DFT results

We ran r2SCAN+rVV10 on C6H6N2OS2 in P2_1, #4 and found that its ⟨V_Bader⟩(C) is 10.8 Å3, its ⟨V_Bader⟩(H) is 5.3 Å3, its ⟨V_Bader⟩(O) is 18.7 Å3, its ⟨V_Bader⟩(N) is 15.7 Å3 and its ⟨V_Bader⟩(S) is 20.8 Å3.
When La3Pt4Zn4 in Immm, #71 is calculated with r²SCAN, the ⟨V_Bader⟩(La) is 20.7 Å3, the ⟨V_Bader⟩(Pt) is 25.9 Å3 and the ⟨V_Bader⟩(Zn) is 14.7 Å3.
We ran r2SCAN+rVV10 on C7H3KN2O6 in C2/c and found that its ⟨V_Bader⟩(K) is 19.6 Å3, its ⟨V_Bader⟩(C) is 9.0 Å3, its ⟨V_Bader⟩(O) is 16.8 Å3, its ⟨V_Bader⟩(N) is 6.6 Å3 and its ⟨V_Bader⟩(H) is 5.6 Å3.
When KNi2S2 in I4/mmm, #139 is calculated with r²SCAN, the ⟨V_Bader⟩(K) is 19.4 Å3, the ⟨V_Bader⟩(Ni) is 11.7 Å3 and the ⟨V_Bader⟩(S) is 23.8 Å3.
When Ba4RhAg in C2/c is calculated with r2SCAN+rVV10, the ⟨V_Bader⟩(Ba) is 37.6 Å3, the ⟨V_Bader⟩(Rh) is 44.3 Å3 and the ⟨V_Bader⟩(Ag) is 50.4 Å3.
When Ag3Au5 in P-1, #2 is calculated with r²SCAN, the ⟨V_Bader⟩(Ag) is 15.7 Å3 and the ⟨V_Bader⟩(Au) is 18.5 Å3.
We ran r2SCAN+rVV10 on C15H12Cl2O2 in P-1 and found that its ⟨V_Bader⟩(C) is 9.8 Å3, its ⟨V_Bader⟩(H) is 6.0 Å3, its ⟨V_Bader⟩(O) is 17.1 Å3 and its ⟨V_Bader⟩(Cl) is 29.5 Å3.
When Rb4Th2(P2Se6)3 in P-1, #2 is calculated with r2SCAN+rVV10, the ⟨V_Bader⟩(Rb) is 28.9 Å3, the ⟨V_Bader⟩(Th) is 21.9 Å3, the ⟨V_Bader⟩(P) is 14.9 Å3 and the ⟨V_Bader⟩(Se) is 34.0 Å3.
We ran r²SCAN on AuBe5-type HfNi5 and found that its ⟨V_Bader⟩(Hf) is 12.4 Å3 and its ⟨V_Bader⟩(Ni) is 12.0 Å3.
We ran r²SCAN on Ba3Mg in Cmcm, #63 and found that its ⟨V_Bader⟩(Ba) is 47.5 Å3 and its ⟨V_Bader⟩(Mg) is 67.5 Å3.
We ran r²SCAN on Ca4Ag2Sn in R-3m and found that its ⟨V_Bader⟩(Ca) is 17.2 Å3, its ⟨V_Bader⟩(Ag) is 45.7 Å3 and its ⟨V_Bader⟩(Sn) is 42.4 Å3.
When Hf4Cu2Zn5 in P2/m, #10 is calculated with r²SCAN, the ⟨V_Bader⟩(Hf) is 15.7 Å3, the ⟨V_Bader⟩(Cu) is 16.1 Å3 and the ⟨V_Bader⟩(Zn) is 18.0 Å3.
We ran r²SCAN on Ni3CuC in Pm-3m, #221 and found that its ⟨V_Bader⟩(Ni) is 10.4 Å3, its ⟨V_Bader⟩(Cu) is 12.2 Å3 and its ⟨V_Bader⟩(C) is 7.7 Å3.
We ran r²SCAN on Zn6Ga2Al in P-1, #2 and found that its ⟨V_Bader⟩(Zn) is 14.8 Å3, its ⟨V_Bader⟩(Ga) is 17.7 Å3 and its ⟨V_Bader⟩(Al) is 13.1 Å3.
We ran r²SCAN on Ba3Pd2Al9 in Immm, #71 and found that its ⟨V_Bader⟩(Ba) is 28.7 Å3, its ⟨V_Bader⟩(Pd) is 33.3 Å3 and its ⟨V_Bader⟩(Al) is 20.1 Å3.
We ran r²SCAN on Ba2Sr5Ca3 in C2/m and found that its ⟨V_Bader⟩(Ba) is 54.1 Å3, its ⟨V_Bader⟩(Sr) is 50.8 Å3 and its ⟨V_Bader⟩(Ca) is 60.4 Å3.
When CsPbRuBr6 in C2, #5 is calculated with r2SCAN+rVV10, the ⟨V_Bader⟩(Cs) is 38.4 Å3, the ⟨V_Bader⟩(Pb) is 25.9 Å3, the ⟨V_Bader⟩(Ru) is 14.8 Å3 and the ⟨V_Bader⟩(Br) is 35.7 Å3.
When Rb2IClF6 in P1, #1 is calculated with r²SCAN, the ⟨V_Bader⟩(Rb) is 27.5 Å3, the ⟨V_Bader⟩(I) is 12.3 Å3, the ⟨V_Bader⟩(Cl) is 35.4 Å3 and the ⟨V_Bader⟩(F) is 15.5 Å3.
We ran r²SCAN on ScRh2Si2 in I4/mmm, #139 and found that its ⟨V_Bader⟩(Sc) is 11.4 Å3, its ⟨V_Bader⟩(Rh) is 19.0 Å3 and its ⟨V_Bader⟩(Si) is 13.7 Å3.
We ran r²SCAN on LaWFe11 in Imm2, #44 and found that its ⟨V_Bader⟩(La) is 19.6 Å3, its ⟨V_Bader⟩(W) is 16.9 Å3 and its ⟨V_Bader⟩(Fe) is 13.0 Å3.
When Fe2IrSi in Immm, #71 is calculated with r²SCAN, the ⟨V_Bader⟩(Fe) is 10.5 Å3, the ⟨V_Bader⟩(Ir) is 18.1 Å3 and the ⟨V_Bader⟩(Si) is 10.3 Å3.
We ran r2SCAN+U on MgNi2O3(O2) in Cmcm, #63 and found that its ⟨V_Bader⟩(Mg) is 4.8 Å3, its ⟨V_Bader⟩(Ni) is 9.8 Å3 and its ⟨V_Bader⟩(O) is 15.0 Å3.
We ran r2SCAN+rVV10 on BaZnSe2 in Pnma, #62 and found that its ⟨V_Bader⟩(Ba) is 27.9 Å3, its ⟨V_Bader⟩(Zn) is 15.4 Å3 and its ⟨V_Bader⟩(Se) is 36.1 Å3.
We ran r²SCAN on PuRhAsH in P4/nmm and found that its ⟨V_Bader⟩(Pu) is 19.4 Å3, its ⟨V_Bader⟩(Rh) is 16.4 Å3, its ⟨V_Bader⟩(As) is 18.3 Å3 and its ⟨V_Bader⟩(H) is 6.5 Å3.
We ran r²SCAN on Mg4RuIrGe2 in P-6m2, #187 and found that its ⟨V_Bader⟩(Mg) is 6.5 Å3, its ⟨V_Bader⟩(Ru) is 34.2 Å3, its ⟨V_Bader⟩(Ir) is 35.5 Å3 and its ⟨V_Bader⟩(Ge) is 21.7 Å3.
When Ca3NbO6 in R-3, #148 is calculated with r²SCAN, the ⟨V_Bader⟩(Ca) is 12.1 Å3, the ⟨V_Bader⟩(Nb) is 8.9 Å3 and the ⟨V_Bader⟩(O) is 16.3 Å3.
We ran r2SCAN+rVV10 on Cs2KAlSb2 in Ibam, #72 and found that its ⟨V_Bader⟩(Cs) is 43.9 Å3, its ⟨V_Bader⟩(K) is 22.4 Å3, its ⟨V_Bader⟩(Al) is 12.0 Å3 and its ⟨V_Bader⟩(Sb) is 57.6 Å3.
We ran r²SCAN on YNi3Ga2 in Cmmm, #65 and found that its ⟨V_Bader⟩(Y) is 14.8 Å3, its ⟨V_Bader⟩(Ni) is 14.0 Å3 and its ⟨V_Bader⟩(Ga) is 15.3 Å3.
We ran r²SCAN on Li8Sb2Te in Immm, #71 and found that its ⟨V_Bader⟩(Li) is 4.0 Å3, its ⟨V_Bader⟩(Sb) is 60.7 Å3 and its ⟨V_Bader⟩(Te) is 57.7 Å3.
When PN4H8Cl in Pbcn, #60 is calculated with r2SCAN+rVV10, the ⟨V_Bader⟩(P) is 3.6 Å3, the ⟨V_Bader⟩(N) is 18.2 Å3, the ⟨V_Bader⟩(H) is 3.3 Å3 and the ⟨V_Bader⟩(Cl) is 34.1 Å3.
We ran r²SCAN on Ba2MgZn5 in P1 and found that its ⟨V_Bader⟩(Ba) is 29.9 Å3, its ⟨V_Bader⟩(Mg) is 13.0 Å3 and its ⟨V_Bader⟩(Zn) is 25.6 Å3.
We ran r2SCAN+rVV10 on Ca4SbAsI2 in P2/m, #10 and found that its ⟨V_Bader⟩(Ca) is 15.3 Å3, its ⟨V_Bader⟩(Sb) is 51.0 Å3, its ⟨V_Bader⟩(As) is 44.7 Å3 and its ⟨V_Bader⟩(I) is 50.7 Å3.